{"formula": "Mo4 Ta2 Ti5 W1", "sg": "I4/mmm", "xc": "DFT (PBEsol)", "volume [Å³/atom]": 15.9}
{"formula": "Fe1 In1 Ti2", "sg": "P-1", "xc": "vdW-DF-C09", "density of states within about 0.4 eV of the Fermi level [states/eV per atom]": 0.827}
{"formula": "Co5 Ta1 Ti5 W1", "sg": "Imm2", "xc": "MACE-MPA-0 (machine-learned potential)", "shear modulus (Hill average) [GPa]": 54.38, "Young's modulus (Hill average) [GPa]": 148.6, "highest zone-centre vibration of the computed cell [cm⁻¹]": 288.1, "energy of mixing from Ti6WCo5 and Ta6WCo5 in the Immm structure [meV/atom]": 1.685, "Poisson's ratio (Hill average)": 0.366, "longitudinal speed of sound in a polycrystal [km/s]": 5.364}
{"formula": "rubidium hexachlorotellurate(101) surface", "sg": "I4/m", "case": "17.7-Å-thick slab", "xc": "mBEEF", "electron affinity [eV]": 3.57}
{"formula": "N6 Sc1 Y2 Zr3", "sg": "C2/m", "xc": "DFT (PBEsol)", "remark": "without LO-TO splitting", "highest zone-center phonon frequency [cm-1]": 569}
{"formula": "Nb5VMo6Si4", "sg": "C2", "xc": "r2SCAN+D3(BJ)", "formation energy [eV/atom]": -0.47}
{"formula": "Ba1 P2 Rh2", "sg": "I4/mmm", "case": "Fe substitutional on Rh, 1 out of 10", "xc": "MACE-MPA-0 (machine-learned potential)", "substitution energy [eV]": 0.35}
{"formula": "stannite-type Cu2HgSnSe4", "case": "Si substitutional on Cu, 1 out of 8", "xc": "r2SCAN+SOC", "remark": "doubtful: it includes the strain energy of another functional's geometry", "substitution energy [eV]": 2.30}
{"formula": "rock-salt lead selenide", "sg": "Fm-3m", "xc": "DFT (PBEsol)", "computed gap between filled and empty levels [eV]": 0.168, "computed widest gap near the Fermi level [eV]": 0.262, "experiment": "band gap = 0.27 eV (halite)"}
{"formula": "LaPtGeSi", "sg": "P21/m", "case": "Al substituting for Ge, 1 in 8", "xc": "r2SCAN meta-GGA", "lattice constant a [Å]": 4.362, "lattice constant b [Å]": 4.333, "lattice constant c [Å]": 8.910, "mean distance from the doped site to its 3 nearest neighbours [Å]": 2.504, "change in volume per atom [%]": 0.244}
{"formula": "Al6 Co5 Ir1(010) surface", "sg": "Cmmm", "case": "12.1-Å-thick slab", "xc": "r2SCAN meta-GGA", "mean distance to the nearest neighbour [Å]": 2.428, "distance between the film's outermost nuclei [Å]": 10.36, "shortest distance between two atoms [Å]": 2.364}
{"formula": "Al1 Ni1 Ti2", "sg": "P4/mmm", "case": "neutral H interstitial, supercell of 32 atoms", "xc": "PBEsol+DMFT", "largest lasting moment of a d shell in the paramagnet [μB]": 0.255, "largest instantaneous moment of a d shell [μB]": 1.665}
{"formula": "BeTlBr3", "sg": "C2/m", "case": "(001) surface, 5.4 Å film", "xc": "HSE06 hybrid DFT", "computed band gap [eV]": 4.79}
{"formula": "Al4 Li3 Mg1", "sg": "P-4m2", "case": "Cd substitutional on Li (14-fold site), 1 out of 12", "xc": "PET-OMat-S (machine-learned potential)", "substitution energy [eV]": 0.32}
{"formula": "B2 RuAl", "sg": "Pm-3m", "case": "As substituting for Ru, 3.7% As", "xc": "r2SCAN meta-GGA", "lattice constant a [Å]": 2.988, "mean distance from the doped site to its 8 nearest neighbours [Å]": 2.723, "change in volume per atom [%]": 0.623}
{"formula": "MoMnGaC", "sg": "P63mc", "case": "neutral Mo-on-Ga antisite, 32-atom cell, from the pure elements", "xc": "MS-PBEl", "remark": "doubtful: it includes the strain energy of another functional's geometry", "formation energy [eV]": 2.10}
{"formula": "Ti7PtC5", "sg": "R-3m", "case": "middle pair", "xc": "DFT (PBEsol)", "density of states within about 0.4 eV of the Fermi level [states/eV per atom]": 0.521, "interaction energy of the pair (negative for attraction) [eV]": -0.266}
{"formula": "thallium oxychloride", "case": "I substitutional on Cl in a sheet, 1 out of 8", "xc": "r2SCAN meta-GGA", "remark": "doubtful", "ionization energy [eV]": 7.47}
{"formula": "ordered CdS0.125Se0.125Te0.75", "sg": "Cm", "case": "neutral Cd-on-Te antisite defect (site 6 of 6), supercell size: 32 atoms, reference: pure elements", "xc": "r2SCAN+SOC", "remark": "doubtful: it includes the strain energy of another functional's geometry", "formation energy [eV]": 3.08}
{"formula": "chalcostibite CuSbS2", "sg": "Pnma", "xc": "HSE06 hybrid DFT", "computed band gap [eV]": 1.68, "experiment": "band gap = 1.5 eV"}
{"formula": "Ba1 Ge1 P2", "sg": "I-42d", "xc": "PET-OMAD-S (machine-learned potential)", "bulk modulus [GPa]": 47}
{"formula": "Cu1 Fe2 Ni9", "sg": "P4/mmm", "case": "neutral H interstitial, supercell of 48 atoms", "xc": "BEEF-vdW", "density of states within about 0.4 eV of the Fermi level [states/eV per atom]": 0.869, "spin polarisation near the Fermi level [%]": -57.17, "net spin moment of the cell [μB]": 42.5, "largest spin moment on one atom [μB]": 2.816}
{"formula": "La1 Pt4 Si4 Th1", "sg": "C2/m", "case": "neutral Pt-on-Si antisite defect (site 2 of 2), supercell size: 30 atoms, reference: pure elements", "xc": "HSE06 hybrid DFT", "remark": "doubtful: it includes the strain energy of another functional's geometry", "formation energy [eV]": -0.03}
{"formula": "ZrTiGe2O8", "sg": "Cm", "case": "neutral O vacancy (site 2 of 8), 36-atom cell", "xc": "LC-ωPBE", "computed widest gap near the Fermi level [eV]": 8.317, "computed gap between filled and empty levels [eV]": 8.317}
{"formula": "stannite copper cadmium tin selenide", "sg": "I-42m", "case": "Pb substitutional on Cu, 1 out of 8", "xc": "r2SCAN meta-GGA", "substitution energy [eV]": 1.02}
{"formula": "Cl2 H1 Tl1", "sg": "P21/m", "case": "freestanding sheet, layer count 2", "xc": "SCAN+rVV10", "ionization energy [eV]": 7.12}
{"formula": "Ba1 F6 Mo1(11-20) surface", "sg": "R-3m", "case": "3.7-Å-thick slab", "xc": "r2SCAN+D3(BJ)-ATM", "largest spin moment on one atom [μB]": 1.254}
{"formula": "InGaZnO4", "sg": "R3m", "case": "Re substituting for Ga, 1 in 4", "xc": "DFT (PBEsol)", "net spin moment of the cell [μB]": 3.906}
{"formula": "Co1 Cr3 Nb2", "sg": "R-3m", "case": "Cu substitutional on Co, 1 out of 4", "xc": "r2SCAN meta-GGA", "density of states within about 0.4 eV of the Fermi level [states/eV per atom]": 1.182}
{"formula": "Nb2 Ta6 Ti1(0001) surface", "sg": "P-3m1", "case": "17.0-Å-thick slab", "xc": "r2SCAN meta-GGA", "density of states within about 0.2 eV of the Fermi level [states/eV per atom]": 1.439}
{"formula": "ordered Mg0.5Cd0.5In2O4", "sg": "C2/m", "xc": "DFT (PBEsol)", "computed widest gap near the Fermi level [eV]": 0.375, "computed gap between filled and empty levels [eV]": 0.375}
{"formula": "Zr4RuOs3Fe4Sn4", "sg": "P-43m", "xc": "HSE06 hybrid DFT", "formation energy [eV/atom]": -0.19}